Compound & Space group & System & Method & Remark & Defect formation energy [eV] \\
\hline
CuPt-ordered InAlP2 & R3m & neutral In vacancy, 28-atom cell, from the pure elements & optB88-vdW & doubtful: it includes the strain energy of another functional's geometry & 3.5 \\